Rb4La3BiS8 in R-3m / r2SCAN+rVV10 / average Bader volume of Rb 28.3 Å³ / average Bader volume of La 21.5 Å³ / average Bader volume of Bi 23.0 Å³ / average Bader volume of S 34.6 Å³
AgGa₅Se₈ in C2 / r²SCAN / mean Bader effective charge QB of Ag 0.29 e / mean Bader effective charge QB of Ga 1.07 e / mean Bader effective charge QB of Se -0.70 e
MAX-phase Ti₂GaN / r²SCAN / interband ε2 at 3 eV 13 / interband ε2 at 5 eV 14
Sc₆AsSe₃ in P2₁/m / r²SCAN / number of 4p electrons per selenium atom in filled states 4.7 / centroid of the occupied Se 4p PDOS (EF = 0) -5.08 eV